Simulation summary

## monoclinic Sr<sub>2</sub>InSbN<sub>4</sub> (C2/m)
DFT (PBEsol) results
remark: doubtful: it includes the strain energy of another functional's geometry
heat of formation: -0.3 eV per atom

## orthorhombic Ag<sub>2</sub>TlVO<sub>4</sub> (Pmn2<sub>1</sub>)
PBE+U results
heat of formation: -1.4 eV per atom

## monoclinic KHSO<sub>4</sub> (P2<sub>1</sub>/c)
DFT (PBE) results
remark: doubtful: it includes the strain energy of another functional's geometry
heat of formation: -1.5 eV per atom
lab value: KHSO4 (Pbca): formation enthalpy = -1158 kJ/mol (298.15 K)

## trigonal YScInN<sub>3</sub> (P-3m1), P-3m1 order with 33% unlike pairs
revPBE results
remark: doubtful: it includes the strain energy of another functional's geometry
heat of formation: -0.9 eV per atom

## CuGaCl4 (P2/m)
PBE+D3(BJ) results
heat of formation: -0.9 eV per atom

## SnWO5 (I4mm)
DFT (r2SCAN) results
heat of formation: -1.9 eV per atom

## cubic ordered SrZr<sub>0.5</sub>Hf<sub>0.5</sub>O<sub>3</sub> (Fm-3m)
DFT (r2SCAN) results
heat of formation: -3.6 eV per atom

## Ba4HfZr3O12 (Im-3m)
r2SCAN+rVV10 results
remark: doubtful: it includes the strain energy of another functional's geometry
heat of formation: -3.7 eV per atom

## orthorhombic Na<sub>2</sub>SrCdSb<sub>2</sub> (Pmc2<sub>1</sub>)
DFT (PBE) results
remark: doubtful: it includes the strain energy of another functional's geometry
heat of formation: -0.6 eV per atom

## trigonal PdNiSn<sub>2</sub> (P-3m1)
revTPSS results
remark: doubtful: it includes the strain energy of another functional's geometry
heat of formation: -0.4 eV per atom

## monoclinic Co<sub>4</sub>Cu (Cm)
DFT (PBEsol) results
heat of formation: 0.1 eV per atom

## CdZn2Se3 (P3m1), P3m1 order with 33% unlike pairs
DFT (PBEsol) results
remark: doubtful: it includes the strain energy of another functional's geometry
heat of formation: -0.6 eV per atom